Compound; Space group; Case; Functional; Remark; Formation enthalpy [eV]
ordered Hf₀.₅Zr₀.₅C; Pmmn, orthorhombic; neutral vacant zirconium site (VZr), supercell size: 32 atoms, reference: pure elements; PET-OMAD-S (machine-learned potential); -; 9.2
HfNbS4; P-3m1; neutral S vacancy (next to 3 Hf), 24-atom cell, from the pure elements; optB88-vdW; doubtful: it includes the strain energy of another functional's geometry; 4.2
α-W; -; neutral interstitial hydrogen atom (Hᵢ), supercell size: 32 atoms, reference: pure elements; rSCAN; doubtful: it includes the strain energy of another functional's geometry; 0.9
ZnAg₃; P6₃/mmc, hexagonal; neutral interstitial carbon atom (Cᵢ), 24-atom supercell, Zn-rich conditions; MACE-MPA-0 (machine-learned potential); -; 3.6
W3MoS6Se2; P3m1; neutral Mo-on-W antisite (site 1 of 3), 36-atom cell, from the pure elements; DFT-PBE; doubtful: it includes the strain energy of another functional's geometry; -0.3
FeSi-type RuSi; P2₁3, cubic; neutral antisite silicon on the ruthenium sublattice (SiRu), 32-atom supercell, Si-rich conditions; PET-OMat-S+D3(BJ) (machine-learned potential); -; 0.1
ordered Sn₀.₂Ge₀.₄Si₀.₄; Cm, monoclinic; neutral vacant silicon site (VSi) (next to 3 Ge and 1 Si), supercell size: 30 atoms, reference: pure elements; DFT (r2SCAN); doubtful: it includes the strain energy of another functional's geometry; 2.3
ordered Hf₀.₅Zr₀.₅N; P4/mmm, tetragonal; neutral vacant hafnium site (VHf), (001) biaxial strain ε = +1%, 32-atom cell, relative to the pure elements; MACE-MPA-0 (machine-learned potential); -; 2.3
TaNbWP3; P3m1; neutral W vacancy, 24-atom cell, from the pure elements; PET-OMAD-S (machine-learned potential); -; 2.1
ordered Cd₀.₅Zn₀.₅O; P4/mmm, tetragonal; neutral antisite zinc on the cadmium sublattice (ZnCd), supercell size: 32 atoms, reference: pure elements; MACE-MPA-0 (machine-learned potential); -; -0.8
CdHg₅Te₆; P1, triclinic; neutral native tellurium interstitial (Teᵢ), supercell size: 24 atoms, reference: pure elements; SevenNet-l3i5 (machine-learned potential); doubtful: the cell, or its vacuum, may be too small for this result; 0.6
ordered Si₀.₅Ge₀.₅; P3m1, trigonal; neutral vacant silicon site (VSi), 36-atom supercell, Si-rich conditions; DFT-PBE; doubtful: it includes the strain energy of another functional's geometry; 1.7